When the (0001) surface of Mg3BN3 (space group P63/m) (6.7 Å film) is calculated with r2SCAN+D4, the electron affinity (EA) is 2.55 eV.
When substitutional Sb on the Si site (4-fold site) in Ca2MgCu4Si3 (space group #115) (site fraction 1/12) is calculated with r2SCAN, the ΔE_sub is -0.55 eV.
When the (001) surface of Ta2Mo (space group P4/nmm) (9.8 Å film) is calculated with r2SCAN, the nearest-neighbor distance averaged over all atoms is 2.784 angstrom, the extent of the slab's atomic coordinates along the surface normal is 7.991 angstrom and the min. internuclear distance is 2.777 angstrom.
We ran PET-OMat-S (machine-learned potential) on La substituting for Ba in BaMg2Si2 (space group I4/mmm) (1 in 5) and found that its ΔE_sub is -0.27 eV.